{"compound": "Bi2Sc4PSe", "space_group": "No. 123", "method": "r²SCAN", "average volume per atom [Å^3/atom]": 23}
{"compound": "Fe2Pt3Ni2", "space_group": "R3m", "method": "GGA-PBEsol", "formation enthalpy [eV per atom]": 0.0}
{"compound": "BiCs4PO5", "space_group": "No. 8", "method": "DD-RSH-CAM", "calculated Eg^dir [eV]": 3.724, "median energy of optical excitations [eV]": 10.11}
{"compound": "Pb3Al2La2Ge", "space_group": "No. 156", "method": "HSE", "average volume per atom [Å^3/atom]": 28}
{"compound": "PbRh2As", "space_group": "No. 26", "method": "MACE-MPA-0 (machine-learned potential)", "lowest zone-centre optic mode frequency (negative when imaginary) [cm^-1]": 59.56}
{"compound": "Cr2U", "space_group": "No. 74", "method": "r²SCAN", "mean density of states in a window of roughly ±0.2 eV centred on EF [states/eV per atom]": 1.491}
{"compound": "Cs4Se2TeS3", "space_group": "No. 1", "system": "P1 configuration, 75% heteroatomic pairs", "method": "LMBJ", "remark": "doubtful: a label or description may not fit the structure that was computed", "calculated E_gap [eV]": 1.7}
{"compound": "TaTiHf4", "space_group": "No. 38", "method": "GGA-PBEsol", "formation enthalpy [eV per atom]": 0.1}
{"compound": "Sc3Ir2Cd3", "space_group": "P-62m", "method": "HSE", "bulk modulus B0 [GPa]": 105}
{"compound": "RuIrNi4Al2C", "space_group": "P4/mmm", "system": "+2.4% uniaxial strain along [110]", "method": "r²SCAN", "mean transverse normal strain [%]": -0.879}
{"compound": "WFeS2Se2", "space_group": "No. 12", "method": "r²SCAN", "magnetization M [μB per atom]": 0.5}
{"compound": "GaNiRhMn", "space_group": "No. 47", "method": "WC", "magnetization M [μB per atom]": 1.1}